{"compound": "octafluorocyclobutane adsorbed on amorphous HfO2 with 6.7 F per nm²", "system": "coverage 0.84 per nm², intact", "method": "rev-vdW-DF2//r²SCAN+rVV10", "remark": "not checked against measurements; one small patch, and a learned potential made the glass; the surface is metastable, as it has a lower form", "adsorption energy E_ads (negative = exothermic) [eV]": -0.46}
{"compound": "WF6 on the (101) surface of α-cristobalite SiO2 carrying 4.9 OCH3 groups per nm²", "system": "molecular adsorption, coverage 0.61 nm⁻²", "method": "HSE06-D3//r²SCAN+rVV10", "remark": "not checked against measurements", "adsorption energy E_ads (negative = exothermic) [eV]": -0.36}
{"compound": "HNMe2 adsorbed on GaN(0001), with H on three in four of the top Ga atoms", "system": "coverage 0.95 per nm², intact", "method": "RPBE-D3//r²SCAN+rVV10", "remark": "not checked against measurements; the slab has an unscreened polarization field; a bond of the surface opens", "adsorption energy E_ads (negative = exothermic) [eV]": -1.57}
{"compound": "Si2H6 adsorbed on Ir(111) precovered with 7.8 Cl per nm²", "system": "1.03 nm² cell", "method": "RPBE//rev-vdW-DF2", "remark": "the same calculation in rev-vdW-DF2 missed its lab check on clean surfaces; the layer rearranges into a higher form than its reference, and a lower one may exist; a pose with a barely broken bond is lower; an adsorbed state may be short-lived; it may split as it lands; the search may have missed a lower arrangement of the layer", "E_ads (negative if bound) [eV]": 0.64}
{"compound": "Al/Ru-terminated RuAl(110) with adsorbed HF", "method": "r²SCAN+rVV10//rev-vdW-DF2", "remark": "the same calculation in rev-vdW-DF2 missed its lab check; the slab's lower magnetic state isn't used", "E_ads (negative if bound) [eV]": -0.34}
{"compound": "Si2H6 adsorbed on Si-terminated tetragonal WSi2(112) precovered with 4.8 CH3 per nm²", "system": "slab cell with a surface area of 1.24 nm²", "method": "optB88-vdW//rev-vdW-DF2", "remark": "the same calculation in rev-vdW-DF2 missed its lab check on clean surfaces", "E_ads (negative if bound) [eV]": -0.35, "weakening of adsorption relative to the clean surface (positive if weaker) [eV]": 0.12}
{"compound": "MoHCp(CO)3 adsorbed on Mo(110) precovered with 1.7 (Cp) per nm²", "system": "slab cell with a surface area of 1.75 nm²", "method": "optB88-vdW//rev-vdW-DF2", "remark": "the same calculation in rev-vdW-DF2 missed its lab check on clean surfaces; an adsorbed state may be short-lived; it may split as it lands", "E_ads (negative if bound) [eV]": -5.43}
{"compound": "SiMe3(NMe2) adsorbed on fluorinated α-Al2O3(1-102), with 8.2 terminal F and 8.2 bridging F per nm²", "system": "coverage 0.82 per nm², intact", "method": "rev-vdW-DF2//r²SCAN+rVV10", "remark": "not checked against measurements; the surface is metastable, as it has a lower form; a bond of the surface opens", "adsorption energy E_ads (negative = exothermic) [eV]": -2.05}